First-principles data

When the first intermediate in the aqueous cleavage of the Ge-Si bond of Ge(SiH3)(OH)2-SiH3 (a cluster model of SiGe) by OH⁻ (1 further explicit water, etchant at 1 mol/L, associative path; at this point: adduct) is calculated with B3LYP-D4/C-PCM, the Ge-Si distance (bond to the leaving group) is 2.398 Å.